Si5C3(11-20) (P3m1), thickness t = 7.9 Å
functional: r2SCAN
work function: 4.9 eV

NiPS(100) (P21/c), thickness t = 11.0 Å
functional: HISS
work function: 5.4 eV

palladium sulfide (PdS) (P63/mmc), (11-20) facet, thickness t = 10.8 Å
functional: LDA
work function: 5.3 eV

BaCaZn (C2/m), (010) surface, 4.4 Å film
functional: HSEsol
work function: 2.5 eV

SrPd2Al (P63/mmc), (10-10) surface, 3.8 Å film
functional: GAM
work function: 3.1 eV

CoPt2Ni3(010) (Cm), thickness t = 3.9 Å
functional: HISS
remark: doubtful: the run may have ended in a false, metastable or unconverged electronic or spin state
work function: 4.4 eV

Pt8Al(100) (I4/mmm), thickness t = 8.3 Å
functional: SG4
work function: 5.1 eV

HfNiGe(10-10) (P63mc), thickness t = 14.0 Å
functional: r2SCAN
work function: 4.9 eV